r2SCAN+rVV10 run on ZrO2 in the tetragonal P42/nmc structure with Na replacing 6.25% of the cations, charge-balanced by vacancies on 4.69% of the O sites, zero pressure, one Zr30Na2O61 SQS finished: mean Bader charge of Na = 0.88 e, mean Bader charge of Zr = 2.69 e, mean Bader charge of O = -1.35 e